| crystal | method | remark | result |
|---|---|---|---|
| amorphous lanthanum zirconium oxide (Zr/(La+Zr) = 0.25) | r2SCAN with HSE06's shift | a learned potential made the glass | calculated Tauc gap 5.08 eV; refractive index at 633 nm 2.094 |
| amorphous silicon potassium phosphorus oxide (K/(Si+K+P) = 0.26, P/(Si+K+P) = 0.24) | r2SCAN+rVV10 | a learned potential made the glass | mass per unit volume 2.276 g/cm3; E 34.9 GPa; average cation coordination 4.70; mean bond distance 2.050 Å; per-atom formation energy -2.70 eV/atom |